First-principles data

## HfTa₃Ni₂ [No. 42]
DFT (r2SCAN) results
mean energy for a set of vacant lattice sites: 2.30 eV

## Sn4B2O11 [P2]
DFT (r2SCAN) results
density: 5.73 g/cm^3
decomposition energy (negative if stable): 68 meV/atom
energy of cohesion: 5.33 eV/atom

## CuMg₄O₅ [No. 12]
r2SCAN+U results
density: 4.27 g/cm^3
decomposition energy (negative if stable): 33 meV/atom

## BaAu₂O₂ [No. 141]
DFT (r2SCAN) results
K0: 70 GPa

## LiBiS₂(1 0 1) surface [No. 43]
DFT (r2SCAN) results
surface energy σ: 0.29 J m⁻²

## GdSn2NbV8O28 [P-1]
DFT (r2SCAN) results
remark: the magnetic order is undecided
max. atomic moment: 6.85 μB
saturation magnetisation μ_0M_s: 0.12 T
E(lowest non-FM order) − E(FM): 0.0 meV per magnetic atom

## Li₂MgNiAs₂ [No. 122]
r2SCAN+rVV10 results
K0: 55 GPa

## Ga₇AlO₁₂ [No. 148]
r2SCAN+rVV10 results
modulus of rigidity: 111 GPa
elastic modulus: 289 GPa

## In₂SeS [No. 156]
a fit to the RPA's screening (on r2SCAN's bands) results
screening wavenumber: 1.11 Å⁻¹

## Bi₂₀Se₃ [No. 164]
r2SCAN+D4 results
K0: 30 GPa

## YbPtInGa(1 1 2) surface [No. 62]
DFT (r2SCAN) results
remark: on (112), next to Pt
r2SCAN H₂* dissociation barrier: 0.05 eV
ETS(H₂ dissociation, r²SCAN): -0.10 eV

## Ni₉O₁₄ [No. 2]
r2SCAN+U results
max. atomic moment: 1.56 μB
saturation magnetisation μ_0M_s: 0.44 T
E(lowest non-FM order) − E(FM): 3 meV per magnetic atom